Computed values

With r2SCAN+rVV10, we obtain for the reaction O-H* + Si(OEt)4 → O-Si(OEt)3* + EtOH (first ligand exchange) on hydroxylated monoclinic HfO$_2$($\bar{1}$11) with 2.3 terminal and 2.3 bridging OH/nm² (lateral cell area of 1.31 nm²) (remark: this method missed its lab check on barriers) an E$_a$ (relative to the adsorbed state) of 0.63 eV, a transition state energy with respect to the isolated reactants of -1.98 eV, a backward barrier from the adsorbed products of 0.59 eV and an effective energy barrier including the desorption step (largest climb from any state to any later state) of 0.94 eV.

With rev-vdW-DF2//r2SCAN+rVV10, we obtain for the reaction Si-H* + BuSH → Si-SBu* + H2 (BuSH = butanethiol) on H-capped silicon (100)-(2×1) surface, one H on each atom of the dimers (slab cell with a surface area of 1.18 nm²) (remark: r2SCAN+rVV10 missed its lab check on barriers) an activation energy E$_a$ referenced to the adsorbed state of 1.57 eV and a TS energy relative to separated reactants of 1.19 eV.

Calculations on the reaction GeH4(g) → GeH3* + H* (dissociative adsorption; GeH3 goes to the Ge atom and H to the Si atom) at the two atoms of one dimer (bare Si and bare Ge) on hydrogen-passivated (2×1) reconstruction of the silicon (001) surface, outside the reaction site (lateral cell area of 2.36 nm²) with r2SCAN+rVV10 (remark: this method missed its lab check on barriers) yield an E$_a$ (relative to the adsorbed state) of 0.37 eV, a transition state energy with respect to the isolated reactants of -0.02 eV and an activation energy of the reverse reaction of 2.24 eV.

Calculations on the reaction MoCl5 → MoCl4* + Cl* on clean (100) surface of TiN (slab cell with a surface area of 1.16 nm²) with rev-vdW-DF2//r2SCAN+rVV10 (remark: r2SCAN+rVV10 missed its lab check on barriers) yield an activation energy E$_a$ referenced to the adsorbed state of 0.86 eV and a TS energy relative to separated reactants of -4.83 eV.

Calculations on the reaction O-H* + Mo(cht)(CO)3 → O-Mo(CO)3(cht·H)* (Mo(cht)(CO)3 = tricarbonyl(cycloheptatriene)molybdenum) on beta-Si$_3$N$_4$ (0001) with 6.0 OH and 6.0 NH groups per nm² (slab cell with a surface area of 1.50 nm²) with rev-vdW-DF2//r2SCAN+rVV10 (remark: r2SCAN+rVV10 missed its lab check on barriers; the slab has a lower form) yield an activation energy E$_a$ referenced to the adsorbed state of 1.29 eV and a TS energy relative to separated reactants of 0.64 eV.

Calculations on the reaction O-Hf(NEtMe)2(OH)* + H2O → O-Hf(NEtMe)(OH)2* + HNEtMe (co-reactant's ligand exchange; following O-H* + Hf(NEtMe)4 → O-Hf(NEtMe)3* + HNEtMe and then O-Hf(NEtMe)3* + H2O → O-Hf(NEtMe)2(OH)* + HNEtMe; the grafted Hf is bonded to one O and one OH of the surface) on hydroxylated α-cristobalite SiO$_2$(101) with 4.9 single silanols per nm² (lateral cell area of 1.63 nm²) with HSE06-D3(BJ)//r2SCAN+rVV10 (remark: r2SCAN+rVV10 missed its lab check on barriers; a lower path may exist) yield an E$_a$ (relative to the adsorbed state) of 0.62 eV, a transition state energy with respect to the isolated reactants of -0.20 eV, a backward barrier from the adsorbed products of 0.78 eV and an effective energy barrier including the desorption step (largest climb from any state to any later state) of 0.68 eV.

With optB88-vdW//r2SCAN+rVV10, we obtain for the reaction Ru(dmbd)(CO)2* + H2 → Ru(dmbd)(CO)(H2)* + CO (with the co-reactant's H-H bond parted) on a-Al$_2$O$_3$ substrate with 7.2 OH per nm² after the Ru(DMBD)(CO)$_3$ precursor has reacted to give surface-bound Ru(DMBD)(CO)$_2$ and free CO (slab cell with a surface area of 1.11 nm²) (remark: not checked against measurements; one patch of a glass that a learned potential made; the slab has a lower form) an activation energy E$_a$ referenced to the adsorbed state of 1.65 eV, a TS energy relative to separated reactants of 1.51 eV, a ΔE, separated reactants → adsorbed products of 1.05 eV, an E(separated products) − E(separated reactants) of 1.44 eV and a by-product desorption energy of 0.39 eV.

Calculations on the reaction SiHCl3(g) → SiHCl2* + Cl* (dissociative adsorption; the two halves go to the two atoms of one dimer) at whichever two nearby dimer atoms give the lowest path (bare Ge and bare Ge) on clean Ge(001)-(2×1) under −3.0% biaxial strain (lateral cell area of 2.41 nm²) with RPBE//r2SCAN+rVV10 (remark: r2SCAN+rVV10 missed its lab check on barriers) yield an E$_a$ (relative to the adsorbed state) of 0.58 eV, a transition state energy with respect to the isolated reactants of 0.76 eV, an activation energy of the reverse reaction of 1.34 eV and a ΔE‡_overall, largest rise from any state to a subsequent one of 0.76 eV.

Calculations on the reaction NH2* → NH* + H* (decomposition of an adsorbed fragment; the group's H moves to a surface C atom that is two bonds from its site) at two neighbouring top atoms (C-NH2 and bare C) on otherwise hydrogen-covered 4H-SiC(000$\bar{1}$) (lateral cell area of 0.98 nm²) with RPBE//r2SCAN+rVV10 (remark: r2SCAN+rVV10 missed its lab check on barriers) yield a barrier height of 1.05 eV and an activation energy of the reverse reaction of 1.43 eV.

Calculations on the reaction C4H10O3P* + H2 → BuPO3H2 + H* at a full inhibitor layer of butylphosphonic acid (bound by BuPO3H2 → PC4H10O3* + ½ H2; 5.4 per nm²) on bare Cu(111) (1.48 nm² cell) with optB88-vdW//r2SCAN+rVV10 (remark: r2SCAN+rVV10 missed its lab check on layers' densities and losses; includes a rearrangement of the surface; other bonds change too; the saddle may be that of another motion; the top comes before the co-reactant splits) yield an activation energy E$_a$ referenced to the adsorbed state of 1.02 eV.

Calculations on the ligand transfer F* + SiCl4 → Cl* + SiFCl3, which hands Cl to a top Ti atom (originally bonded to 4 O and 2 F) on fluorinated anatase TiO$_2$(101) at an F density of 10.3 per nm² (A = 1.16 nm² per surface cell) with rev-vdW-DF2//r2SCAN+rVV10 (remark: r2SCAN+rVV10 missed its lab check on barriers) yield an activation energy E$_a$, referenced to the adsorbed state of 1.36 eV, a TS energy relative to separated reactants of 1.08 eV, a backward barrier from the adsorbed product state of 1.63 eV and an overall activation barrier including product desorption (maximum energy increase from any state to a subsequent one) of 1.36 eV.

Calculations on the reaction MoCl5 → MoCl4* + Cl* (dissociative adsorption) on uncovered Re(0001) surface (lateral cell area of 1.05 nm²) with r2SCAN+rVV10 (remark: this method missed its lab check on barriers; no saddle was found; the barrier from the intact adsorbed state is unknown) yield an activation energy relative to the initial point of the path of 0.00 eV.